Calculated properties

- Sr2TeBr2 in R-3m: rev-vdW-DF2 formation energy per atom -2.14 eV/atom
- NaCrSe2 in R-3m: r²SCAN formation energy per atom -1.11 eV/atom